Relaxed structures from a DFT study of an O vacancy near the interface of SiO2 on the polar faces of 4H-SiC

They can include metastable forms and reference structures, such as a clean host or a free molecule. Learned potentials proposed many of the starting structures, and made any amorphous part.

A reaction's end (C91H11NO62Si120), relaxed in r2SCAN:
285
Lattice="11.0972 0 0 -0.4268 11.089 0 -0.8096 0.6209 25.9901" pbc="T T T"
C 4.043 4.627 0.495
C 3.155 7.621 0.615
C 7.945 1.033 0.734
C 4.911 1.629 0.656
C 0.958 5.295 0.721
C 6.143 6.857 0.691
C 8.265 9.016 0.706
C 10.834 0.108 0.758
C 1.871 2.378 0.759
C 9.998 3.045 0.78
C 7.02 3.884 0.77
C 9.172 6.06 0.812
C 0.172 8.285 0.797
C 5.284 9.812 0.79
C 2.301 10.556 0.756
Si 3.61 2.895 1.234
Si 2.741 5.849 1.159
Si 6.581 2.17 1.343
Si 5.723 5.124 1.282
Si 7.841 7.313 1.348
Si 4.863 8.08 1.324
Si 1.884 8.814 1.335
Si 7.019 10.314 1.264
Si 1.444 0.658 1.374
Si 0.591 3.574 1.378
Si 8.726 4.312 1.383
Si -0.236 6.581 1.428
Si 9.971 9.495 1.371
Si 4.016 11.038 1.364
Si 9.619 1.36 1.49
C 2.746 5.844 3.12
C 6.589 2.152 3.232
C 3.614 2.9 3.163
C 5.723 5.111 3.188
C 7.87 7.318 3.231
C 4.872 8.071 3.212
C 1.901 8.806 3.227
C 7.029 10.312 3.188
C 4.028 11.037 3.243
C 1.463 0.669 3.257
C 9.597 1.388 3.327
C 0.614 3.61 3.259
C 8.73 4.356 3.258
C -0.224 6.573 3.283
C 9.997 9.522 3.255
Si 5.306 3.389 3.838
Si 2.337 4.128 3.816
Si 7.434 5.595 3.848
Si 4.446 6.342 3.817
Si 1.495 7.074 3.845
Si 6.587 8.572 3.83
Si 6.167 0.43 3.857
Si 3.18 1.181 3.855
Si 0.207 1.897 3.916
Si 8.295 2.634 3.885
Si 10.442 4.846 3.885
Si 9.579 7.806 3.882
Si 3.603 9.308 3.861
Si 0.617 10.028 3.875
Si 8.722 10.752 3.893
C 5.318 3.388 5.742
C 2.348 4.133 5.732
C 7.446 5.602 5.743
C 4.459 6.351 5.725
C 1.5 7.082 5.744
C 6.594 8.573 5.733
C 6.174 0.425 5.753
C 3.189 1.18 5.761
C 0.206 1.903 5.794
C 8.301 2.638 5.769
C 10.448 4.856 5.766
C 9.59 7.814 5.766
C 3.613 9.311 5.759
C 0.627 10.037 5.773
C 8.728 10.761 5.777
Si 1.489 0.676 6.404
Si 9.585 1.402 6.384
Si 6.591 2.145 6.377
Si 3.619 2.901 6.385
Si 0.647 3.636 6.377
Si 8.733 4.369 6.368
Si 5.735 5.119 6.357
Si 2.77 5.853 6.378
Si -0.208 6.587 6.365
Si 7.87 7.337 6.357
Si 4.891 8.076 6.369
Si 1.915 8.807 6.388
Si 10.017 9.54 6.396
Si 7.02 10.286 6.393
Si 4.043 11.034 6.39
C 8.744 4.373 8.247
C 5.738 5.127 8.243
C -0.196 6.599 8.242
C 7.874 7.35 8.235
C 1.497 0.683 8.299
C 9.591 1.404 8.259
C 6.594 2.141 8.264
C 3.628 2.899 8.289
C 0.659 3.642 8.258
C 2.774 5.857 8.279
C 4.9 8.082 8.268
C 1.924 8.815 8.283
C 10.026 9.551 8.283
C 7.026 10.296 8.289
C 4.051 11.036 8.292
Si 10.055 3.121 8.846
Si 7.005 3.875 8.836
Si 9.178 6.134 8.817
Si 7.889 0.933 8.918
Si 4.897 1.666 8.947
Si 1.927 2.417 8.928
Si 4.048 4.623 8.92
Si 1.069 5.362 8.906
Si 6.177 6.848 8.887
Si 3.204 7.581 8.918
Si 0.216 8.319 8.9
Si 8.311 9.066 8.903
Si 5.324 9.802 8.931
Si 2.354 10.54 8.928
Si -0.646 11.282 8.911
C 10.072 3.114 10.708
C 7.003 3.872 10.687
C 9.185 6.148 10.663
C 7.9 0.945 10.834
C 1.932 2.43 10.838
C 4.058 4.628 10.831
C 1.073 5.363 10.816
C 6.186 6.852 10.785
C 3.215 7.587 10.827
C 0.221 8.321 10.792
C 8.318 9.075 10.8
C 5.334 9.806 10.845
C 2.365 10.547 10.826
C -0.638 11.296 10.807
C 4.902 1.67 10.885
Si 8.754 4.382 11.081
Si 1.506 0.697 11.423
Si 5.79 5.116 11.393
Si -0.232 6.586 11.387
Si 7.904 7.328 11.376
Si 1.926 8.822 11.431
Si 10.04 9.565 11.398
Si 9.613 1.444 11.454
Si 6.627 2.189 11.455
Si 3.624 2.922 11.518
Si 0.624 3.643 11.453
Si 2.785 5.864 11.46
Si 4.922 8.079 11.473
Si 7.043 10.306 11.46
Si 4.063 11.024 11.525
C 8.767 4.386 12.803
C 1.522 0.699 13.282
C 5.839 5.113 13.277
C -0.252 6.565 13.284
C 7.928 7.309 13.265
C 1.917 8.823 13.307
C 10.053 9.581 13.271
C 9.614 1.475 13.448
C 6.652 2.217 13.384
C 0.584 3.651 13.404
C 2.806 5.881 13.368
C 4.944 8.075 13.417
C 7.052 10.308 13.358
C 3.612 2.946 13.494
C 4.085 11.014 13.488
Si 8.382 2.929 13.826
Si 10.223 4.84 13.833
Si 7.658 5.492 13.775
Si 9.626 7.836 13.837
Si 4.575 6.321 13.941
Si 1.448 7.099 13.902
Si 0.655 10.067 13.895
Si 8.765 10.779 13.941
Si 3.204 1.17 14.014
Si 0.269 1.898 13.992
Si 5.383 3.448 13.984
Si 2.262 4.22 14.048
Si 6.687 8.547 13.961
Si 6.251 0.487 14.067
Si 3.593 9.234 14.07
C 8.732 4.532 15.114
H 1.268 7.17 15.346
O 9.568 7.935 15.468
O 0.694 10.229 15.543
O 5.576 3.659 15.618
O 4.798 6.175 15.572
O 7.009 8.548 15.592
O 8.78 10.489 15.59
O 6.378 0.653 15.689
O 2.996 1.028 15.651
O 0.492 1.687 15.65
O 1.957 4.498 15.654
O 3.362 8.926 15.68
H 8.422 2.679 16.146
Si 8.502 8.961 16.149
Si 1.552 0.556 16.242
H 9.181 1.19 16.226
H 8.709 4.628 16.201
H 9.985 2.574 16.606
Si 5.178 4.928 16.553
N 9.084 2.108 16.658
Si 2.37 5.127 17.1
O 2.406 6.742 17.105
Si 3.068 8.228 17.136
Si 6.454 0.769 17.346
O 3.849 4.552 17.387
O 6.226 5.281 17.72
O 8.747 8.829 17.71
O 5.029 1.458 17.828
O 6.074 10.278 17.803
O 4.499 8.111 17.861
O 1.121 11.498 17.855
O 2.056 9.117 18.036
H -0.508 1.101 18.312
O 1.467 4.554 18.312
Si 8.377 1.857 18.419
O 8.508 3.543 18.589
O 8.862 6.297 18.642
Si 5.575 9.007 18.662
O 9.757 0.992 18.776
Si 8.371 7.824 18.928
Si 1.434 10.292 18.96
O 6.764 7.988 19.076
Si 4.546 2.201 19.189
O 2.962 2.553 19.189
Si 5.817 5.058 19.323
O 5.369 3.527 19.508
Si 8.597 4.899 19.473
Si 1.866 3.649 19.619
O 0.021 9.974 19.657
H 4.787 5.989 19.771
O 7.728 1.431 19.918
O 4.872 9.578 19.987
O 0.521 2.906 20.13
O 7.173 5.202 20.194
O 9.105 8.384 20.24
O 2.476 10.604 20.177
O 4.848 1.176 20.391
O 9.748 4.718 20.588
Si 4.025 10.74 20.703
Si 10.015 9.602 20.791
O 2.404 4.585 20.857
Si -0.552 3.462 21.234
Si 8.533 1.059 21.259
O 9.045 10.806 21.263
O 9.529 2.298 21.659
O 1.015 6.63 21.741
O -0.263 8.99 22.059
Si 1.599 5.167 22.151
O 4.484 10.604 22.253
O 7.33 0.869 22.353
O 0.366 4.117 22.434
Si 0.181 7.603 22.735
Si 5.572 11.46 23.121
O 9.952 6.77 23.197
O 2.48 5.422 23.493
O 5.162 1.505 23.875
O 1.149 7.894 24.012
O 8.805 4.454 24.101
O 4.132 3.685 24.237
O 9.754 2.035 24.313
O 5.035 5.991 24.291
O 3.927 8.197 24.262
O 6.678 8.213 24.276
O 2.358 10.119 24.329
O 8.669 10.379 24.335
O -0.03 11.221 24.333
O 2.573 1.6 24.382
O 6.087 10.591 24.375
Si 9.575 5.864 24.47
Si 3.648 5.154 24.59
Si 2.426 8.56 24.75
Si 4.04 2.193 24.768
Si 5.303 7.506 24.809
Si 7.295 9.646 24.845
Si 1.469 11.319 24.902
Si 9.604 11.624 24.879
Si 8.778 3.114 25.041
O 7.43 2.128 25.326
O -0.106 5.65 25.282
O 8.548 6.764 25.356
H 0.982 3.012 25.654
H 6.242 4.491 25.665
H -0.657 8.861 25.691
H 4.438 10.447 25.689

A reaction's end (C91H11NO62Si120), relaxed in r2SCAN:
285
Lattice="11.0972 0 0 -0.4268 11.089 0 -0.8096 0.6209 25.9901" pbc="T T T"
C 4.077 4.651 0.5
C 4.95 1.649 0.625
C 3.178 7.638 0.609
C 10.867 0.126 0.748
C 7.976 1.057 0.723
C 1.901 2.396 0.748
C 0.985 5.317 0.72
C 6.169 6.879 0.689
C 8.285 9.049 0.677
C 2.332 10.574 0.746
C 10.028 3.066 0.774
C 7.047 3.905 0.769
C 9.194 6.083 0.805
C 0.194 8.302 0.791
C 5.32 9.83 0.763
Si 3.642 2.911 1.221
Si 2.767 5.867 1.163
Si 6.611 2.189 1.336
Si 5.753 5.145 1.288
Si 7.865 7.34 1.337
Si 4.888 8.099 1.318
Si 1.906 8.831 1.331
Si 7.047 10.337 1.26
Si 4.05 11.057 1.345
Si 1.474 0.674 1.369
Si 0.62 3.592 1.373
Si 8.751 4.332 1.382
Si -0.214 6.599 1.428
Si 9.994 9.514 1.361
Si 9.648 1.378 1.483
C 2.764 5.853 3.118
C 1.482 0.677 3.25
C 6.607 2.16 3.225
C 3.634 2.907 3.152
C 5.742 5.122 3.188
C 7.887 7.331 3.222
C 4.889 8.082 3.204
C 1.917 8.815 3.221
C 10.011 9.531 3.246
C 7.046 10.322 3.18
C 4.049 11.046 3.227
C 9.615 1.397 3.319
C 0.633 3.618 3.253
C 8.749 4.366 3.254
C -0.21 6.581 3.281
Si 3.198 1.187 3.848
Si 5.323 3.396 3.835
Si 2.355 4.133 3.814
Si 7.451 5.605 3.846
Si 4.461 6.351 3.817
Si 1.509 7.081 3.844
Si 6.602 8.581 3.827
Si 6.183 0.438 3.852
Si 0.223 1.904 3.912
Si 8.311 2.641 3.882
Si 10.458 4.852 3.885
Si 9.593 7.814 3.88
Si 3.619 9.316 3.856
Si 0.631 10.035 3.871
Si 8.738 10.76 3.889
C 6.181 0.422 5.747
C 5.325 3.385 5.738
C 2.357 4.129 5.728
C 7.454 5.601 5.739
C 4.466 6.349 5.723
C 1.506 7.078 5.742
C 6.6 8.571 5.729
C 3.197 1.177 5.753
C 0.213 1.901 5.788
C 8.308 2.636 5.763
C 10.455 4.854 5.764
C 9.596 7.813 5.763
C 3.619 9.309 5.753
C 0.633 10.034 5.767
C 8.735 10.759 5.771
Si 1.494 0.672 6.401
Si 9.59 1.399 6.383
Si 6.597 2.142 6.376
Si 3.626 2.896 6.386
Si 0.653 3.632 6.378
Si 8.738 4.365 6.369
Si 5.741 5.116 6.359
Si 2.775 5.848 6.38
Si -0.205 6.583 6.368
Si 7.875 7.333 6.359
Si 4.896 8.072 6.37
Si 1.92 8.803 6.387
Si 10.022 9.536 6.395
Si 7.026 10.283 6.393
Si 4.049 11.03 6.389
C 8.74 4.359 8.246
C 5.737 5.113 8.244
C -0.201 6.585 8.245
C 7.871 7.336 8.235
C 1.493 0.67 8.292
C 9.588 1.393 8.255
C 6.592 2.128 8.261
C 3.627 2.885 8.288
C 0.657 3.629 8.256
C 2.771 5.843 8.279
C 4.897 8.066 8.268
C 1.92 8.799 8.28
C 10.023 9.538 8.279
C 7.024 10.282 8.287
C 4.047 11.021 8.289
Si 10.05 3.108 8.849
Si 7.001 3.858 8.843
Si 9.171 6.117 8.825
Si 7.885 0.92 8.92
Si 4.896 1.649 8.949
Si 1.922 2.401 8.928
Si 4.044 4.609 8.924
Si 1.064 5.348 8.912
Si 6.174 6.832 8.893
Si 3.199 7.565 8.923
Si 0.21 8.304 8.903
Si 8.308 9.049 8.904
Si 5.319 9.784 8.929
Si 2.346 10.523 8.924
Si -0.652 11.268 8.911
C 10.06 3.095 10.707
C 6.989 3.843 10.695
C 9.168 6.12 10.671
C 7.889 0.922 10.832
C 1.919 2.405 10.834
C 4.046 4.603 10.834
C 1.06 5.342 10.822
C 6.174 6.826 10.793
C 3.201 7.561 10.834
C 0.206 8.297 10.793
C 8.306 9.047 10.798
C 5.319 9.776 10.839
C 2.343 10.519 10.816
C -0.656 11.274 10.803
C 4.894 1.639 10.887
Si 8.739 4.352 11.102
Si 1.485 0.671 11.42
Si 5.778 5.088 11.405
Si -0.252 6.562 11.394
Si 7.891 7.301 11.391
Si 1.909 8.796 11.436
Si 10.025 9.543 11.402
Si 7.03 10.278 11.448
Si 9.598 1.429 11.46
Si 6.619 2.159 11.475
Si 3.613 2.89 11.511
Si 0.611 3.618 11.459
Si 2.771 5.835 11.471
Si 4.907 8.052 11.481
Si 4.036 10.984 11.514
C 8.741 4.335 12.822
C 1.49 0.667 13.273
C 5.823 5.072 13.291
C -0.287 6.536 13.287
C 7.907 7.276 13.286
C 1.884 8.785 13.315
C 10.026 9.556 13.274
C 7.03 10.274 13.337
C 9.596 1.456 13.435
C 6.636 2.167 13.421
C 0.568 3.62 13.403
C 2.784 5.839 13.388
C 4.923 8.034 13.431
C 3.596 2.9 13.47
C 4.035 10.951 13.463
Si 10.201 4.801 13.843
Si 7.65 5.447 13.8
Si 8.382 2.894 13.914
Si 1.412 7.059 13.899
Si 9.6 7.814 13.858
Si 0.626 10.041 13.904
Si 8.742 10.781 13.923
Si 6.19 0.413 14.015
Si 3.171 1.127 13.989
Si 0.239 1.867 14.01
Si 5.357 3.401 13.984
Si 2.252 4.157 14.044
Si 4.558 6.278 13.957
Si 6.665 8.521 13.965
Si 3.552 9.16 14.098
C 8.739 4.476 15.135
H 1.197 7.13 15.332
O 9.532 7.951 15.497
O 6.188 0.414 15.65
O 2.969 0.994 15.619
O 0.457 1.655 15.646
O 5.516 3.608 15.623
O 4.782 6.132 15.595
O 6.978 8.571 15.605
O 0.672 10.203 15.552
O 8.738 10.526 15.562
O 2.01 4.326 15.673
O 3.31 8.74 15.708
Si 8.477 9.015 16.127
Si 1.519 0.546 16.242
H 8.745 4.524 16.218
H 8.418 1.143 16.459
H 7.461 2.512 16.603
Si 5.166 4.882 16.567
N 8.35 2.084 16.818
Si 2.338 4.988 17.115
O 2.17 6.588 17.053
Si 2.921 8.025 17.143
Si 5.512 11.439 17.246
O 3.86 4.553 17.463
O 4.906 1.553 17.651
O 6.291 5.159 17.696
O 8.677 9.042 17.705
O 4.984 9.965 17.65
O 1.296 11.442 17.84
O 4.237 7.631 18.023
H 6.737 11.498 18.013
O 1.973 8.966 18.067
O 10.47 1.624 18.263
Si 9.033 2.346 18.339
O 1.493 4.403 18.367
O 9.071 3.969 18.495
Si 5.219 8.726 18.673
O 8.963 6.632 18.805
O 6.66 8.035 18.899
Si 8.275 8.092 18.945
Si 1.446 10.229 18.928
H -0.05 1.728 19.026
Si 4.6 2.133 19.138
Si 5.966 4.916 19.307
O 3.055 2.544 19.429
O 5.55 3.369 19.502
Si 8.839 5.183 19.525
O -0.002 10.005 19.616
O 8.253 1.72 19.664
Si 1.938 3.662 19.744
H 4.94 5.808 19.832
O 5.039 0.91 20.09
O 7.342 5.128 20.135
O 4.757 9.262 20.122
O 2.475 10.54 20.17
O 0.581 2.972 20.345
O 8.818 8.792 20.285
O 9.928 4.991 20.704
Si 4.037 10.605 20.656
Si 9.999 9.779 20.789
O 2.447 4.698 20.91
Si 8.648 1.32 21.185
O 9.268 11.156 21.236
Si -0.487 3.682 21.382
O 9.482 2.606 21.757
O 1.056 6.765 21.754
O -0.339 9.055 22.03
O 7.308 1.014 22.077
Si 1.674 5.328 22.202
O 4.511 10.691 22.204
O 0.453 4.287 22.574
Si 0.162 7.699 22.735
Si 5.631 11.572 23.001
O 9.959 6.826 23.195
O 2.565 5.613 23.52
O 5.23 1.614 23.783
O 1.114 8.007 24.017
O 8.856 4.48 24.091
O 4.082 3.728 24.197
O 6.213 10.712 24.228
O 9.786 2.05 24.309
O 5.114 6.003 24.313
O 3.935 8.179 24.255
O 6.673 8.286 24.264
O 2.427 10.144 24.332
O 8.737 10.389 24.315
O 0.022 11.252 24.317
O 2.635 1.602 24.351
Si 9.601 5.904 24.466
Si 3.7 5.21 24.61
Si 4.088 2.23 24.725
Si 2.443 8.582 24.748
Si 5.331 7.534 24.812
Si 7.327 9.709 24.808
Si 1.52 11.337 24.894
Si 9.655 11.642 24.873
Si 8.816 3.14 25.037
O 7.46 2.163 25.313
O -0.078 5.705 25.276
O 8.547 6.779 25.345
H 1.009 3.027 25.642
H 6.271 4.515 25.665
H -0.634 8.873 25.686
H 4.481 10.463 25.659

A reaction's end (C91H11NO62Si120), relaxed in r2SCAN:
285
Lattice="11.0972 0 0 -0.4268 11.089 0 -0.8096 0.6209 25.9901" pbc="T T T"
C 4.049 4.625 0.492
C 4.928 1.624 0.643
C 3.16 7.62 0.615
C 7.953 1.035 0.734
C 0.962 5.295 0.721
C 6.149 6.855 0.689
C 8.27 9.021 0.695
C 10.842 0.11 0.752
C 1.879 2.377 0.755
C 10.005 3.046 0.777
C 7.026 3.885 0.77
C 9.176 6.063 0.811
C 0.177 8.285 0.796
C 5.296 9.81 0.78
C 2.309 10.557 0.752
Si 3.62 2.89 1.229
Si 2.746 5.847 1.162
Si 6.59 2.17 1.346
Si 5.729 5.123 1.284
Si 7.846 7.316 1.346
Si 4.87 8.079 1.325
Si 1.89 8.815 1.337
Si 7.027 10.316 1.266
Si 1.451 0.657 1.375
Si 0.598 3.574 1.379
Si 8.731 4.313 1.386
Si -0.231 6.582 1.43
Si 9.977 9.497 1.37
Si 4.027 11.037 1.36
Si 9.626 1.361 1.49
C 2.75 5.841 3.12
C 6.594 2.15 3.233
C 3.62 2.895 3.159
C 5.727 5.109 3.188
C 7.874 7.318 3.23
C 4.877 8.069 3.211
C 1.905 8.804 3.227
C 7.033 10.31 3.188
C 4.034 11.034 3.239
C 1.467 0.667 3.256
C 9.601 1.387 3.326
C 0.618 3.607 3.258
C 8.735 4.354 3.259
C -0.221 6.571 3.284
C 10 9.521 3.253
Si 5.31 3.385 3.841
Si 2.341 4.124 3.818
Si 4.449 6.339 3.82
Si 1.498 7.071 3.848
Si 6.591 8.57 3.834
Si 6.171 0.428 3.86
Si 3.185 1.177 3.856
Si 0.21 1.894 3.92
Si 8.299 2.631 3.89
Si 10.446 4.843 3.89
Si 7.438 5.593 3.852
Si 9.582 7.804 3.885
Si 3.607 9.305 3.863
Si 0.619 10.025 3.878
Si 8.726 10.75 3.897
C 5.319 3.383 5.745
C 2.35 4.127 5.733
C 7.448 5.598 5.745
C 4.461 6.346 5.727
C 1.5 7.076 5.746
C 6.596 8.569 5.736
C 6.176 0.42 5.755
C 3.19 1.175 5.762
C 0.207 1.899 5.796
C 8.303 2.633 5.771
C 10.449 4.852 5.769
C 9.591 7.811 5.769
C 3.614 9.307 5.76
C 0.628 10.032 5.774
C 8.73 10.758 5.779
Si 1.489 0.671 6.409
Si 9.585 1.398 6.392
Si 6.593 2.14 6.384
Si 3.62 2.895 6.391
Si 0.647 3.631 6.384
Si 8.734 4.364 6.376
Si 5.737 5.114 6.364
Si 2.77 5.847 6.383
Si -0.209 6.582 6.373
Si 7.871 7.331 6.365
Si 4.892 8.071 6.374
Si 1.915 8.802 6.393
Si 10.018 9.536 6.402
Si 7.022 10.282 6.401
Si 4.044 11.029 6.396
C 5.739 5.119 8.248
C -0.199 6.591 8.25
C 7.874 7.342 8.242
C 1.493 0.677 8.302
C 9.589 1.398 8.267
C 6.595 2.134 8.27
C 3.628 2.892 8.294
C 0.657 3.634 8.263
C 8.743 4.364 8.253
C 2.773 5.849 8.282
C 4.899 8.074 8.272
C 1.921 8.807 8.285
C 10.024 9.546 8.287
C 7.026 10.29 8.295
C 4.049 11.029 8.297
Si 7.005 3.866 8.85
Si 9.175 6.121 8.832
Si 7.888 0.928 8.934
Si 1.924 2.409 8.935
Si 10.052 3.114 8.861
Si 4.048 4.616 8.926
Si 1.067 5.354 8.914
Si 6.176 6.839 8.895
Si 3.202 7.574 8.923
Si 0.212 8.313 8.907
Si 8.31 9.059 8.912
Si 5.324 9.794 8.937
Si 2.349 10.533 8.931
Si -0.65 11.277 8.924
Si 4.899 1.66 8.956
C 10.068 3.104 10.721
C 7 3.86 10.701
C 9.179 6.129 10.679
C 1.927 2.421 10.844
C 4.056 4.62 10.835
C 1.069 5.353 10.823
C 6.183 6.841 10.792
C 3.21 7.578 10.83
C 0.214 8.314 10.797
C 8.315 9.065 10.807
C 5.332 9.796 10.848
C 2.354 10.539 10.826
C -0.648 11.29 10.82
C 7.898 0.937 10.85
C 4.905 1.662 10.893
Si 8.749 4.361 11.12
Si 1.495 0.689 11.432
Si 5.788 5.105 11.406
Si -0.237 6.578 11.393
Si 7.901 7.317 11.386
Si 1.919 8.812 11.432
Si 10.033 9.559 11.415
Si 9.605 1.442 11.489
Si 6.632 2.181 11.488
Si 3.621 2.912 11.517
Si 0.618 3.632 11.467
Si 2.781 5.853 11.464
Si 4.919 8.069 11.477
Si 7.043 10.296 11.472
Si 4.053 11.011 11.517
C 8.752 4.334 12.841
C 1.507 0.692 13.294
C 5.835 5.099 13.292
C -0.258 6.558 13.282
C 7.923 7.298 13.27
C 1.908 8.809 13.309
C 10.041 9.574 13.292
C 6.65 2.199 13.427
C 0.577 3.64 13.423
C 2.799 5.868 13.372
C 4.938 8.06 13.421
C 7.048 10.295 13.37
C 9.603 1.471 13.479
C 3.606 2.934 13.481
C 4.064 10.994 13.461
Si 10.211 4.838 13.843
Si 7.664 5.479 13.788
Si 9.619 7.823 13.847
Si 4.567 6.306 13.944
Si 1.439 7.085 13.901
Si 0.647 10.054 13.9
Si 6.221 0.457 14.049
Si 3.198 1.161 13.991
Si 0.248 1.885 14.022
Si 8.377 2.915 13.98
Si 5.373 3.428 13.99
Si 2.26 4.201 14.045
Si 6.681 8.533 13.967
Si 8.755 10.788 13.985
Si 3.585 9.219 14.062
C 8.755 4.592 15.14
H 1.262 7.152 15.346
O 9.559 7.906 15.486
O 3.004 1.04 15.631
O 5.52 3.632 15.627
O 4.771 6.159 15.583
O 6.997 8.518 15.605
O 0.715 10.211 15.552
O 8.771 10.463 15.62
O 6.215 0.503 15.671
O 0.467 1.655 15.691
O 1.985 4.459 15.662
O 3.357 8.902 15.68
Si 8.491 8.94 16.144
Si 1.581 0.544 16.232
H 8.728 4.722 16.221
H 9.275 2.87 16.296
O 8.58 2.205 16.364
Si 5.16 4.909 16.553
Si 2.368 5.093 17.105
O 2.387 6.708 17.112
Si 3.075 8.182 17.122
H 10.373 1.188 17.218
Si 6.351 0.709 17.284
O 3.85 4.549 17.432
O 6.231 5.252 17.707
O 8.738 8.858 17.723
O 4.933 1.385 17.792
O 4.509 8.053 17.844
O 1.206 11.47 17.846
O 6.052 10.257 17.855
N 9.923 1.063 18.124
Si 8.24 1.935 18.062
O 2.081 9.064 18.053
O 1.456 4.504 18.311
H 9.409 11.149 18.278
O 8.588 3.545 18.468
O 8.872 6.301 18.6
Si 5.559 8.956 18.668
H -0.547 1.426 18.845
Si 8.371 7.814 18.918
Si 1.467 10.261 18.94
O 6.768 7.96 19.087
Si 4.535 2.139 19.168
O 2.961 2.515 19.236
Si 5.838 4.983 19.3
Si 8.631 4.877 19.388
O 5.416 3.436 19.456
Si 1.855 3.611 19.62
O 0.012 9.972 19.596
O 7.962 1.37 19.681
H 4.814 5.891 19.805
O 4.831 9.482 20.001
O 0.501 2.844 20.122
O 7.214 5.114 20.142
O 9.117 8.363 20.234
O 2.463 10.572 20.194
O 4.891 1.098 20.344
O 9.785 4.712 20.507
Si 4.021 10.681 20.696
Si 10.046 9.572 20.767
O 2.374 4.551 20.857
Si 8.537 1.063 21.141
O 9.11 10.844 21.127
Si -0.568 3.463 21.214
O 9.484 2.313 21.618
O 1.014 6.616 21.743
O -0.237 8.986 22.039
O 7.29 0.841 22.171
Si 1.587 5.149 22.154
O 4.474 10.577 22.249
O 0.34 4.107 22.419
Si 0.191 7.596 22.738
Si 5.58 11.462 23.06
O 9.953 6.778 23.196
O 2.471 5.391 23.494
O 5.185 1.524 23.81
O 1.159 7.89 24.008
O 8.81 4.458 24.096
O 4.158 3.688 24.234
O 9.744 2.034 24.298
O 5.029 5.999 24.281
O 3.931 8.205 24.261
O 6.67 8.233 24.271
O 2.355 10.116 24.323
O 8.695 10.374 24.321
O 6.142 10.635 24.318
O -0.016 11.247 24.322
O 2.605 1.594 24.369
Si 9.573 5.87 24.471
Si 3.653 5.149 24.59
Si 4.073 2.189 24.748
Si 5.304 7.511 24.809
Si 2.431 8.562 24.754
Si 7.308 9.659 24.833
Si 1.482 11.326 24.9
Si 9.614 11.63 24.875
Si 8.781 3.118 25.04
O 7.429 2.136 25.323
O -0.106 5.66 25.279
O 8.54 6.765 25.352
H 0.988 3.01 25.65
H 6.247 4.49 25.665
H -0.652 8.86 25.69
H 4.454 10.444 25.677
